First-principles data

We ran rev-vdW-DF2 on the reaction cyclo[CCHCH2CH(O)CHCH]* → cyclo[CCHCHCH(O)CHCH]* + H* on Ru(10-15) and found that its C-H bond length in the transition state (breaking bond) is 1.39 Å, its absolute value of the transition-state imaginary frequency, frozen slab is 515 cm^-1, its net Bader charge of the adsorbate at the transition state is -1.02 e and its ZPVE correction to the forward barrier height is -0.12 eV.
We ran rev-vdW-DF2 on the reaction Rh(EtCp)(CO)2* → Rh(cyclo[C(CHCH3)CHCHCHCH])(CO)2* + H* on Rh(111) (remark: it probably has a faster way to split) and found that its C-H bond length in the transition state (breaking bond) is 1.57 Å, its absolute value of the transition-state imaginary frequency, frozen slab is 885 cm^-1, its net Bader charge of the adsorbate at the transition state is -0.12 e and its ZPVE correction to the forward barrier height is -0.19 eV.
We ran rev-vdW-DF2 on the step in which adsorbed CHCHCHCHCH and adsorbed O react to give adsorbed CHCHCHCHC and adsorbed OH on Ir(111) and found that its C-H bond length in the transition state (breaking bond) is 1.39 Å, its H-O bond length in the transition state (forming bond) is 1.28 Å, its absolute value of the transition-state imaginary frequency, frozen slab is 1631 cm^-1, its net Bader charge of the adsorbate at the transition state is -1.05 e and its ZPVE correction to the forward barrier height is -0.15 eV.
When the elementary step Ta(CH₃CH(CH₂)CH₃)Br₄* → Ta(CH₃C(CH₂)CH₃)Br₄* + H* over Al₃Ta(110) with Al termination is calculated with rev-vdW-DF2 (remark: the barrier may be too low, as DFT didn't follow the whole path), the C-H bond length in the transition state (breaking bond) is 2.02 Å, the absolute value of the transition-state imaginary frequency, frozen slab is 130 cm^-1, the net Bader charge of the adsorbate at the transition state is -2.48 e and the ZPVE correction to the forward barrier height is -0.29 eV.
When the reaction Ni(CH3CH(CH2)CH3)(tmeda)Cl* → Ni(CH3C(CH2)CH3)(tmeda)Cl* + H* on Al/Ni-terminated NiAl(110) (tmeda: tetramethylethylenediamine) is calculated with rev-vdW-DF2, the C-H bond length in the transition state (breaking bond) is 1.96 Å, the absolute value of the transition-state imaginary frequency, frozen slab is 219 cm^-1, the net Bader charge of the adsorbate at the transition state is -0.18 e and the ZPVE correction to the forward barrier height is -0.25 eV.
We ran rev-vdW-DF2 on the surface reaction CH₂NCH₂_ads → CH₂NCH_ads + H_ads on single-crystal Cu(111) and found that its C-H bond length in the transition state (breaking bond) is 1.62 Å, its absolute value of the transition-state imaginary frequency, frozen slab is 791 cm^-1, its net Bader charge of the adsorbate at the transition state is -0.30 e and its ZPVE correction to the forward barrier height is -0.20 eV.
When the surface reaction CH₂C(C)CH_ads → CHC(C)CH_ads + H_ads on single-crystal Mo(111) is calculated with rev-vdW-DF2, the C-H bond length in the transition state (breaking bond) is 1.57 Å, the absolute value of the transition-state imaginary frequency, frozen slab is 943 cm^-1, the net Bader charge of the adsorbate at the transition state is -2.31 e and the ZPVE correction to the forward barrier height is -0.14 eV.
When the surface reaction CH₃C(CH)OH_ads → CH₂C(CH)OH_ads + H_ads on single-crystal Ni(111) is calculated with rev-vdW-DF2, the C-H bond length in the transition state (breaking bond) is 1.50 Å, the absolute value of the transition-state imaginary frequency, frozen slab is 945 cm^-1, the net Bader charge of the adsorbate at the transition state is -0.40 e and the ZPVE correction to the forward barrier height is -0.16 eV.